{"compound": "alpha-cristobalite SiO₂ (101) surface carrying 4.9 × 10¹⁴ single silanols/cm²", "system": "band of the antisymmetric Si-O stretch of O bonded to C and Si (mixed with the skeletal bend at Si bonded to C and three O; 2 modes per cell) at the reacting site after the step O-H* + Si(nPr)(OMe)3 → O-Si(nPr)(OMe)2* + MeOH, 1.6 nm² supercell", "method": "r²SCAN+rVV10", "remark": "not checked against measurements; the product may have lower forms", "infrared intensity I_⊥ (per cell, field perpendicular to the surface plane) [km/mol]": 2.0}